Calculated properties

Crystal  Space group  Case  Theory  Remark  Result
amorphous indium zinc oxide with an atomic In:Zn ratio of 2:1  -  Zn atom (bonded to 4 O at 1.97 to 2.05 Å), quenched, defect-free, sample ID 4  r²SCAN  such values missed their lab check; a learned potential made the glass; the sign means little, as η is near 1  C_Q(⁶⁷Zn) 13.8 MHz; EFG tensor asymmetry 0.96
amorphous indium gallium oxide with an atomic In:Ga ratio of 1:2  -  In atom (bonded to 5 O; 3.80 Å from the defect) at an O vacancy (charge +2; the missing O was bonded to 2 In and 2 Ga; nearest metals Ga at 2.3 Å, In at 2.4 Å, Ga at 2.4 Å, In at 2.4 Å and Ga at 3.3 Å)  r²SCAN  not checked against measurements; a learned potential made the glass; without the cell's charged background, about 0.2 eV higher per unit of positive charge; with the core hole its sign may differ  In 1s BE shift (initial state only) vs. mean In BE of the defect-free film -0.07 eV; initial-state In 1s core-level binding energy shift relative to the same atom in the defect-free structure 0.19 eV
hexagonal SiC  P63mc  silicon on the carbon sublattice at a threading edge dislocation with b = 1/3⟨11-20⟩, 4H polytype, b = 1/3⟨11-20⟩, line direction [0001], slip plane (1-100), lowest-energy core found, defect spacing 10.1 Å along the line  r²SCAN  -  nearest-neighbour distance of Si in the bulk, charge state 0 2.15 angstrom; Lowdin charge of Si, bulk defect in charge state 0 -0.21 e; ΔV_rel (bulk, q = 0) 15.7 Å³
In-Ga-Zn oxide (amorphous, 2:1:1 metal atomic ratio)  -  O atom (of a hydroxyl; neighbours In at 2.20 Å (which has 5 O), Zn at 2.27 Å (4 O), In at 2.49 Å (6 O); H at 0.977 Å; 0.98 Å from the defect) at interstitial H (charge +1; as a hydroxyl; nearest metals Zn at 2.6 Å, In at 2.6 Å, In at 2.6 Å, Zn at 3.0 Å and Ga at 3.0 Å)  r2SCAN with half a core hole  such values missed their lab check; a learned potential made the glass  O K-edge XANES onset shift (same atom, with defect minus without) 1.87 eV; O K-edge XAS centroid shift vs. the same atom in the defect-free structure 1.29 eV